Simulation summary

We ran rev-vdW-DF2 on the band of the O-H stretch of OH bonded to Ta (3 modes per cell) at the reacting site before the step Ta-O-H* + HfCl4 → Ta-O-HfCl3* + HCl (earlier: TaCl5 binds at O-H and loses Cl as HCl, then H2O replaces the grafted group's Cl with OH, releasing HCl (four times)) on low-cristobalite SiO2(101) (single-silanol coverage: 4.9 nm⁻²) (A_cell = 1.6 nm²) and found that its average length of the stretching bonds is 0.972 Å.